NV⁻ in 3C-SiC ([¹³C] = 2.75%, [²⁹Si] = 1%) by r2SCAN hyperfine tensors in a cluster-correlation expansion → T_2,Ramsey 0.920 µs, Hahn-echo coherence time T_2 1.41 ms